Simulation summary

According to r2SCAN, cubic Co<sub>3</sub>Ni<sub>5</sub>Sn<sub>4</sub>V<sub>4</sub> (P-43m) has a computed bandgap energy of 0.00 eV.
At the LDA level, rhombohedral Al<sub>2</sub>Ga<sub>2</sub>InSb<sub>5</sub> (R3m) ((0001) biaxial strain, ε = -1%) shows a computed bandgap energy of 0.00 eV.
At the r2SCAN level, HfSc3 (P-6m2) shows a computed bandgap energy of 0.00 eV.
At the revTPSS level, orthorhombic HfO<sub>4</sub>Zr (Pmmn) ((001) biaxial strain, ε = -3%) shows a computed bandgap energy of 4.47 eV.